DFT results

* ZnO (zinc oxide), Si_Zn–V_Zn, charge 0, atom: O with 3 Zn at 1.88 to 1.89 Å, 2.1 Å from the defect: HSE06 ΔSCF on r2SCAN geometries (remark: such values missed their lab check) core-level O 1s binding-energy shift (relative to the perfect crystal) -1.33 eV
* gas-phase reaction AlH(CH3)Cl → Al(CH3) + HCl: r2SCAN-D4//PBE0-D3(BJ) (remark: the same calculation in ωB97M-V missed its lab check) reaction enthalpy at 298 K 292.1 kJ/mol